First-principles data

* the first transition state in the aqueous cleavage of the Si-C bond of SiF3-C6H5 (a cluster model of a low-k film, as made or after a plasma) by acid hydrolysis with H3O⁺, 3 further explicit waters, etchant at 1 mol/L, associative path; at this point: Si-O forms: B3LYP-D4/C-PCM silicon–carbon separation along the bond to the leaving group 1.840 Å, imaginary-mode frequency νi (magnitude) 114 cm-1, Si···O distance for the bond being formed 2.308 Å, attack angle relative to the bond to the leaving group 88 °